First-principles data

Task: estimate the mBJ result for CrNaO2 [C2/m].
Answer: net magnetic moment μ 0.00 μB/atom